DFT results

Within SG4, orthorhombic Cu2CaO3 (Pmmn, no. 59) is found to have an electronic density of states near the Fermi level (within about 0.4 eV) of 0.288 states/eV per atom.

Within LDA, a neutral Ni-on-Cu antisite defect (14-fold site) in monoclinic Cu8Ni4Y (C2/m, no. 12) (supercell of 26 atoms) is found to have an electronic density of states near the Fermi level (within about 0.4 eV) of 0.665 states/eV per atom.

A neutral interstitial O atom in orthorhombic AuYSi (Pnma, no. 62) (supercell of 24 atoms) was studied in PBEsol, where its electronic density of states near the Fermi level (within about 0.4 eV) equals 0.379 states/eV per atom.

Within LDA, Al substituting for Ge in hexagonal InCr4GeC2 (P-6m2, no. 187) (1 out of 4) is found to have an electronic density of states near the Fermi level (within about 0.4 eV) of 1.097 states/eV per atom and a largest single-site spin moment (m_max) of 0.186 μB.